DFT results

* Au₃Cu₇(100) (space group No. 12), film thickness 6.6 Å: HSEsol density of states N(E) averaged over approximately EF ± 0.2 eV 0.248 states/eV per atom
* HfZrCu₃ (space group No. 63): PET-MAD-S 1.6 (machine-learned potential) Voigt–Reuss–Hill shear modulus 39.86 GPa, E_VRH 107.5 GPa, Poisson's ratio from the Hill-averaged bulk and shear moduli 0.349, polycrystalline P-wave velocity 4.224 km/s, polycrystalline transverse sound velocity 2.034 km/s, Debye temperature ΘD from the average sound velocity 270.9 K
* CrRh₄(110) (space group No. 87), film thickness 8.4 Å: GGA-PBEsol computed band gap 0.00 eV
* SrCa₂O₃ (space group No. 164): LDA (remark: doubtful: it includes the strain energy of another functional's geometry) E_form -3.24 eV atom⁻¹
* Cr₅B₂Ge (space group No. 140), neutral V_B center, calculated in a cell of 32 atoms: MS-B86bl density of states N(E) averaged over approximately EF ± 0.4 eV 0.936 states/eV per atom
* Li₃AlGa₂O₆ (space group No. 12): DD-RSH-CAM computed band gap 8.15 eV
* La2Pd3AuAs4 (space group P-4m2), neutral Pd vacancy (5-fold site), 30-atom cell, from the pure elements: GGA-PBEsol ΔEf 1.31 eV
* CaY₆Se₈ (space group No. 225), neutral V_Y center, calculated in a cell of 60 atoms: r2SCAN+rVV10 (remark: doubtful) density of states N(E) averaged over approximately EF ± 0.4 eV 0.311 states/eV per atom
* Cs₅F₄Cl(100) (space group No. 12), film thickness 12.5 Å: EV93 IP 4.23 eV
* Sc₂FeSi₂ (space group No. 12), Pb_Si center (3-fold site), 1/12 substitution: r²SCAN cell length a 9.946 Å, unit-cell edge length b 4.022 Å, c-axis length 9.442 Å, mean dopant–neighbour distance over the 3 closest atoms 2.542 Å, atomic volume change ΔΩ/Ω0 3.140 %
* ScAgTe₂O₈(010) (space group No. 65), film thickness 3.6 Å: HSE IP 6.40 eV
* Ca₆Zn₅Sn (space group No. 71): GGA-PBEsol cell length a 5.110 Å, unit-cell edge length b 7.392 Å, c-axis length 15.38 Å, density 3.922 g/cc, mean nearest-neighbor separation 3.123 Å, mean bond length at the Ca site for 14-fold coordination 3.366 Å